First-principles data

Q: What does LDA give for a (100)-oriented surface of AlNbO₄ (aluminum niobate) (P2₁) (14.6 Å thick layer) (remark: doubtful: it includes the strain energy of another functional's geometry)?
A: The surface energy σ is 1.54 J/m².

Q: What does PBEsol give for a (110)-oriented surface of CoMn (Pm3̄m) (6.0 Å thick layer)?
A: The surface energy σ is 2.79 J/m².

Q: What does SevenNet-0 (machine-learned potential) give for a (110)-oriented surface of orthorhombic tridymite (silica) (C222₁) (13.1 Å thick layer)?
A: The surface energy σ is 1.69 J/m².
Measurements on SiO2 (phase not stated) find a mean surface energy of 0.287 J/m².

Q: What does PBE give for a (100)-oriented surface of AuZr₂ (I4/mmm) (5.0 Å thick layer)?
A: The surface energy σ is 1.71 J/m².

Task: estimate the LDA (VWN) result for a (001)-oriented surface of Ruddlesden-Popper barium orthoplumbate (20.1 Å thick layer) (remark: doubtful: it includes the strain energy of another functional's geometry).
Answer: surface energy σ 0.74 J/m²

Task: estimate the SevenNet-l3i5 (machine-learned potential) result for a (100)-oriented surface of CuLaSrO₄ (I4mm) (5.7 Å thick layer).
Answer: surface energy σ 1.04 J/m²

Task: estimate the PET-OMat-S (machine-learned potential) result for a (001)-oriented surface of CoAl (cobalt aluminide) (C2/m) (11.6 Å thick layer).
Answer: surface energy σ 1.86 J/m²

Q: What does PBE give for a (112̄0)-oriented surface of SnNaP (P6₃mc) (3.9 Å thick layer)?
A: The surface energy σ is 0.44 J/m².